Computed values

| Crystal | Space group | System | Method | Remark | Result |
|---|---|---|---|---|---|
| W2Ru7Co | P3m1 | +6.75% shear strain between [1-100] and [0001] | HSE06 | doubtful: the cells may be in different spin or electronic states, so their differences needn't come from the stated change | electronic DOS in a window of about ±0.2 eV centered on the Fermi energy 0.662 states/eV per atom; spin polarization P close to the Fermi level -5.22 %; maximum local spin moment 2.086 μ_B |
| orthorhombic Mn2B3 | Cmcm | no spin | r2SCAN | doubtful: it includes the strain energy of another functional's geometry | energy referenced to the solution from a ferromagnetic initial guess 551.8 meV per Mn atom |